Computed values

- InCaSrN in Cmcm: HSE06 electronic DOS in a window of about ±0.2 eV centered on the Fermi energy 0.228 states/eV per atom
- HgCN2 in P21/c, As substituting for N (3-fold site), 1 in 16: rVV10 substitution energy 0.29 eV
- InLa8Mg2 in C2/m: r²SCAN electronic DOS in a window of about ±0.4 eV centered on the Fermi energy 1.079 states/eV per atom
- MoPAs in C2/m, (110) facet, 11.8 Å thick: LDA electronic DOS in a window of about ±0.2 eV centered on the Fermi energy 0.503 states/eV per atom
- Cd4SSeTe2 in I-42m, As_Se, 1 out of 4: GGA-PBEsol (remark: doubtful) total spin magnetic moment of the cell 0.006 μ_B, maximum local spin moment 0.001 μ_B
- MnMg2Cl6, 2D sheet: HISS calculated maximum gap around the Fermi energy 6.080 eV, calculated energy gap between occupied and unoccupied states 6.080 eV, maximum local spin moment 4.645 μ_B
- PtCoW in Imm2, (010) facet, 9.2 Å thick: HSE06 (remark: doubtful: it includes the strain energy of another functional's geometry) surface energy γ 1.59 J/m^2
- HfTaSi in P4/nmm, (100) surface, 11.3 Å film: HISS work function Φ 4.34 eV